{"compound": "the gas-phase reaction Ge(hfac)2 + H2O → Ge(OH)(hfac) + Hhfac", "system": "hfac: hexafluoroacetylacetonato", "method": "r2SCAN-D4//PBE0-D3(BJ)", "remark": "not checked against measurements; the saddle lies below the separated products; the reactants first form a complex; the barrier from the reactants' complex may be much higher", "one-step activation enthalpy at 298 K relative to the separated reactants [kJ/mol]": -17.3}
{"compound": "gas-phase reaction SiBr2I2 → SiBr2 + I2", "method": "ωB97M-V//PBE0-D3(BJ)", "remark": "this method missed its lab check on main-group barriers; spin-contaminated", "activation enthalpy ΔH‡ at 298 K, one step [kJ/mol]": 313.0}
{"compound": "gas-phase reaction HfCpCl3 + B(OH)(OSiH3)2 → Hf(OB(OSiH3)2)CpCl2 + HCl", "system": "second reactant: a molecular model of boron's hydroxyl; surface modeled: silica", "method": "PBE0-D3(BJ)//ωB97X-D3(BJ)", "remark": "not checked against measurements", "singlet TS enthalpy relative to isolated reactants (T = 298 K) [kJ/mol]": 19.6}
{"compound": "the gas-phase ligand exchange MoOF4 + SiH2Cl2 → MoOClF3 + SiH2ClF", "method": "PW6B95-D3(BJ)//ωB97X-D3(BJ)", "remark": "not checked against measurements", "singlet TS enthalpy relative to isolated reactants (T = 298 K) [kJ/mol]": 44.7}
{"compound": "the gas-phase ligand exchange GeH4 + Al(CH3)3 → GeH3CH3 + AlH(CH3)2", "method": "PW6B95-D3(BJ)//ωB97X-D3(BJ)", "remark": "not checked against measurements", "singlet TS enthalpy relative to isolated reactants (T = 298 K) [kJ/mol]": 103.2}
{"compound": "gas-phase reaction RhCl3 + N2H4 → Rh(NH2NH)Cl2 + HCl", "method": "PBE0-D3(BJ)//ωB97X-D3(BJ)", "remark": "the same calculation in ωB97M-V missed its lab check on activation energies; the saddle lies below the separated products; a ground state's spin is unsure", "singlet TS enthalpy relative to isolated reactants (T = 298 K) [kJ/mol]": -152.9}
{"compound": "gas-phase protolysis Ti(N(CH3)2)4 + NH3 → Ti(N(CH3)2)3(NH2) + HN(CH3)2", "method": "ωB97M-V//ωB97X-D3(BJ)", "remark": "this method missed its lab check on activation energies", "singlet TS enthalpy relative to isolated reactants (T = 298 K) [kJ/mol]": 47.7}
{"compound": "the gas-phase oxidative addition Ru(C2H5)Cp(CO) + SiH4 → RuH(C2H5)(SiH3)Cp(CO)", "method": "PW6B95-D3(BJ)//ωB97X-D3(BJ)", "remark": "the same calculation in ωB97M-V missed its lab check on activation energies; part of the path wasn't followed, so the barrier may be higher", "singlet TS enthalpy relative to isolated reactants (T = 298 K) [kJ/mol]": 45.8}
{"compound": "gas-phase reaction MoOCl4 + cyclo[OSiH2OSiH2OSiH2] → MoO(OSiH2OSiH2OSiH2Cl)Cl3", "system": "second reactant: a molecular model of a siloxane ring of three Si; surface modeled: silica", "method": "r2SCAN-D4//ωB97X-D3(BJ)", "remark": "not checked against measurements", "singlet TS enthalpy relative to isolated reactants (T = 298 K) [kJ/mol]": 67.5}
{"compound": "gas-phase reaction Li(OiPr) → LiH + Me2CO", "method": "CCSD(T)//ωB97M-V", "remark": "not checked against measurements; the saddle lies below the separated products", "ΔH‡_298K for a single step [kJ/mol]": 124.0}
{"compound": "the gas-phase reaction ZrEt4 → ZrHEt3 + C2H4", "method": "ωB97M(2)//ωB97M-V", "remark": "not checked against measurements; the saddle lies below the separated products", "ΔH‡_298K for a single step [kJ/mol]": 89.6}
{"compound": "gas-phase silylation Ni(acac)2 + SiH4 → Ni(SiH3)(acac) + Hacac", "system": "Hacac: acetylacetone (enol), acac: acetylacetonate", "method": "r2SCAN-D4//ωB97X-D3(BJ) (ωB97X-V for some structures)", "remark": "not checked against measurements; the saddle lies below the separated products; a ground state's spin is unsure", "enthalpy of activation at 298 K (triplet pathway, from separated reactants) [kJ/mol]": 111.7}
{"compound": "gas-phase reaction HfCl3(NEtMe) → HfHCl3 + MeN=CHMe", "method": "ωB97M-V//PBE0-D3(BJ)", "remark": "not checked against measurements; the saddle lies below the separated products", "ΔH‡_298K for a single step [kJ/mol]": 170.9, "Gibbs activation energy of the one-step reaction at 298 K and 1 bar [kJ/mol]": 174, "Gibbs activation energy of the one-step reaction at 500 K and 1 bar [kJ/mol]": 175, "Gibbs activation energy of the one-step reaction at 700 K and 1 bar [kJ/mol]": 175}
{"compound": "gas-phase reaction BMe2(tBu) → BHMe2 + Me2C=CH2", "method": "PBE0-D3(BJ)", "remark": "the same calculation in ωB97M-V missed its lab check", "ΔH‡_298K for a single step [kJ/mol]": 125.7, "entropy change from reactants to transition state at 298 K and 1 bar, one step [J/(mol K)]": -31}
{"compound": "gas-phase reaction Al(CH3CH(CH3)O)(N(CH3)2)2 → Al(CH3CH(CH2)O)(N(CH3)2) + HN(CH3)2", "method": "ωB97M(2)//PBE0-D3(BJ)", "remark": "the same calculation in ωB97M-V missed its lab check on main-group barriers; the saddle lies below the separated products", "activation enthalpy ΔH‡ at 298 K, one step [kJ/mol]": 164.4}
{"compound": "gas-phase reaction Al(CH3CH(CH2)CH3)2(N(CH3)2) → AlH(CH3CH(CH2)CH3)(N(CH3)2) + CH3C(CH2)CH3", "method": "CCSD(T)//PBE0-D3(BJ)", "remark": "the same calculation in ωB97M-V missed its lab check on main-group barriers", "activation enthalpy ΔH‡ at 298 K, one step [kJ/mol]": 140.8}